Calculations on a sheet of TaSeS (space group R3m) (2 layers) with PBE+D3(BJ) yield a ⟨d$_{NN}$⟩ of 2.510 Å, a thickness d from the bottommost to the topmost atom of 9.202 Å and an avg. interlayer spacing of 5.907 Å.

Calculations on a (11$\bar{2}$0)-oriented SrZrO$_{2}$ surface (space group R3m) (film thickness 5.4 Å) with PBEsol yield a ⟨d$_{NN}$⟩ of 2.060 Å, a slab thickness d between the centres of the outermost atoms of 3.978 Å and a minimum distance between any two atoms of 1.897 Å.

Calculations on the (11-20) surface of Ga2Al3Sb4As (space group R3m) (4.3 Å film) with PBE yield a ⟨d$_{NN}$⟩ of 2.579 Å, a slab thickness d between the centres of the outermost atoms of 2.878 Å and a minimum distance between any two atoms of 2.422 Å.

With PBEsol, we obtain for the (110) surface of IrCo2Ga3 (space group P4/mmm) (4.1 Å film) a ⟨d$_{NN}$⟩ of 2.483 Å, a slab thickness d between the centres of the outermost atoms of 2.518 Å and a minimum distance between any two atoms of 2.447 Å.

Calculations on a (11$\bar{2}$0)-oriented Ta$_{6}$C$_{2}$N surface (space group P312) (film thickness 5.4 Å) with PBE yield a ⟨d$_{NN}$⟩ of 2.093 Å, a slab thickness d between the centres of the outermost atoms of 4.145 Å and a minimum distance between any two atoms of 2.050 Å.

Calculations on the (010) surface of RbInBr4 (space group P21/c) (7.2 Å film) with PBEsol yield a ⟨d$_{NN}$⟩ of 2.667 Å, a slab thickness d between the centres of the outermost atoms of 6.726 Å and a minimum distance between any two atoms of 2.521 Å.

Calculations on the (010) surface of Nb2WMo3 (space group Cmm2) (6.8 Å film) with PBEsol yield a ⟨d$_{NN}$⟩ of 2.689 Å, a slab thickness d between the centres of the outermost atoms of 4.604 Å and a minimum distance between any two atoms of 2.637 Å.

With PBEsol, we obtain for a film with its surfaces parallel to the (111) planes of niobium (Nb) (about 8 Å thick, with tantalum in place of the outermost niobium) a ⟨d$_{NN}$⟩ of 2.677 Å, a thickness d from the bottommost to the topmost atom of 6.909 Å and a nearest-neighbour separation between a substitutional atom and the host film of 2.583 Å.

Calculations on a (110)-oriented TiNbRu$_{2}$ surface (space group Fm$\bar{3}$m) (film thickness 4.4 Å) with PBEsol yield a ⟨d$_{NN}$⟩ of 2.533 Å, a slab thickness d between the centres of the outermost atoms of 2.170 Å and a minimum distance between any two atoms of 2.532 Å.

With PBE, we obtain for a film with its surfaces parallel to the (001) planes of Co$_{2}$GaAs (thickness t ≈ 9 Å (ordered-cell indices), Fe substitution at the outermost Co sites) a ⟨d$_{NN}$⟩ of 2.364 Å, a thickness d from the bottommost to the topmost atom of 8.111 Å and a nearest-neighbour separation between a substitutional atom and the host film of 2.399 Å.

Calculations on a (010)-oriented FeNiB$_{2}$ surface (space group P2$_{1}$/m) (film thickness 10.6 Å) with PBEsol (remark: doubtful) yield a ⟨d$_{NN}$⟩ of 1.923 Å, a slab thickness d between the centres of the outermost atoms of 8.960 Å and a minimum distance between any two atoms of 1.755 Å.

With PBEsol, we obtain for a (11$\bar{2}$0)-oriented GaAlN$_{2}$ surface (space group P3m1) (film thickness 9.4 Å) a ⟨d$_{NN}$⟩ of 1.864 Å, a slab thickness d between the centres of the outermost atoms of 7.980 Å and a minimum distance between any two atoms of 1.797 Å.

With PBE, we obtain for a (11$\bar{2}$0)-oriented InGa$_{4}$As$_{5}$ surface (space group R3m) (film thickness 8.3 Å) a ⟨d$_{NN}$⟩ of 2.492 Å, a slab thickness d between the centres of the outermost atoms of 7.241 Å and a minimum distance between any two atoms of 2.458 Å.

Calculations on a (10$\bar{1}$1)-oriented PtCu$_{4}$ surface (space group R$\bar{3}$m) (film thickness 4.5 Å) with PBEsol yield a ⟨d$_{NN}$⟩ of 2.434 Å, a slab thickness d between the centres of the outermost atoms of 3.663 Å and a minimum distance between any two atoms of 2.389 Å.

Calculations on a (110)-oriented Fe$_{2}$PtPd surface (space group Pmmm) (film thickness 4.3 Å) with PBEsol yield a ⟨d$_{NN}$⟩ of 2.505 Å, a slab thickness d between the centres of the outermost atoms of 2.285 Å and a minimum distance between any two atoms of 2.460 Å.

With PBEsol, we obtain for a (10$\bar{1}$0)-oriented ScAgGe surface (space group P$\bar{6}$2m) (film thickness 15.7 Å) a ⟨d$_{NN}$⟩ of 2.670 Å, a slab thickness d between the centres of the outermost atoms of 14.60 Å and a minimum distance between any two atoms of 2.577 Å.